When SrAlSb in Pnma, orthorhombic is calculated with r²SCAN+rVV10 (remark: metallic, and in good metals electrons carry most of the heat), the bulk over shear modulus is 1.74, the longitudinal sound speed is 4.13 km/s, the transverse sound speed is 2.35 km/s, the mean sound speed is 2.61 km/s, the Debye temperature is 250 K and the minimum lattice thermal conductivity is 0.51 W/(m K). When Y5Ir2Ag2 in Cmce, orthorhombic is calculated with r²SCAN, the electrons per atom (filled shells, Y 4d) is 2.0, the band centre from the Fermi level (filled shells, Y 4d) is -2.16 eV, the electrons per atom (filled shells, Ir 5d) is 8.2, the band centre from the Fermi level (filled shells, Ir 5d) is -2.71 eV, the electrons per atom (filled shells, Ag 4d) is 9.7 and the band centre from the Fermi level (filled shells, Ag 4d) is -5.24 eV. When CrNpCl6 in C2/m, monoclinic is calculated with HSE, the theoretical band gap is 1.31 eV. We ran r²SCAN on Ta3B2 in P4/mbm, tetragonal and found that its reflectance (450 nm) is 50 %, its reflectance (550 nm) is 52 %, its reflectance (633 nm) is 52 % and its reflectance (650 nm) is 53 %. When the Mössbauer hyperfine parameters of 193Ir in Y6Ir5Cu in Immm, orthorhombic is calculated with r²SCAN, the mean isomer shift against Ir metal is 1.56 mm/s. We ran r²SCAN on RbGaCr2O8 in C2/m, monoclinic and found that its mean Bader charge (Rb) is 0.91 e, its mean Bader charge (Ga) is 2.10 e, its mean Bader charge (Cr) is 2.22 e and its mean Bader charge (O) is -0.93 e. When C10H17NO3S in P-1 is calculated with r²SCAN+rVV10, the electron mass (at 4° from the normal to the bc plane) is 1.5 m_e, the electron mass (at 26° from the normal to the ac plane) is 12 m_e and the electron mass (at 4° from [01−1]) is 14 m_e. We ran r²SCAN on Ho5In3 in I4/mcm, tetragonal and found that its electrons per atom (filled shells, Ho 5d) is 2.0, its band centre from the Fermi level (filled shells, Ho 5d) is -1.49 eV, its electrons per atom (filled shells, In 5s) is 1.1, its band centre from the Fermi level (filled shells, In 5s) is -5.67 eV, its electrons per atom (filled shells, In 5p) is 2.6 and its band centre from the Fermi level (filled shells, In 5p) is -1.67 eV.